Calculated properties

We ran HSE on Si-site Ce in ordered Ge0.25Si0.75 (P-4m2, no. 115) (ordered alloy, Wyckoff 2g, site coordination 2 Si + 2 Ge, d_avg = 2.38 Å, all Δμ = 0 vs. the pure elements) (remark: a hybrid suits this metal reservoir poorly; not checked against measurements) and found that its defect formation energy E^f for a mid-gap Fermi level is 1.57 eV, its most stable charge state with the Fermi level at midgap is 0.00 e, its defect formation energy of the +1 charge state for EF at the valence band edge is 1.14 eV, its defect formation energy of the 0 charge state for EF at the valence band edge is 1.57 eV and its defect formation energy of the -1 charge state for EF at the valence band edge is 2.08 eV. We ran r2SCAN with HSE06 band edges on Ga-site C in luzonite Ga0.75Al0.25As (ordered alloy, chemical potentials referenced to the elemental phases) (remark: not checked against measurements) and found that its defect formation energy E^f for a mid-gap Fermi level is 4.98 eV and its most stable charge state with the Fermi level at midgap is 1 e.